{"compound": "Na3LiCu2As2", "space_group": "Pm", "method": "PET-MAD-S 1.6 (machine-learned potential)", "K0 [GPa]": 32}
{"compound": "Ni3Ge2", "space_group": "R-3m", "system": "(0001) surface, 12.2 Å film", "method": "PBEsol+DMFT", "maximum long-time d-shell magnetic moment in the paramagnetic phase [Bohr magnetons]": 0.076, "maximum instantaneous local moment of a d shell [Bohr magnetons]": 1.005, "quasiparticle mass enhancement": 1.326}
{"compound": "orthorhombic Ag2 Ba1 Sb2", "space_group": "Cmme", "method": "WC", "average DOS within approximately ±0.4 eV of the Fermi level [states/eV per atom]": 0.325}
{"compound": "orthorhombic Ge1 La1 Pt2(100) surface", "space_group": "Pnma", "system": "7.6 Å thick film", "method": "HISS", "calculated band gap Eg [eV]": 0.00}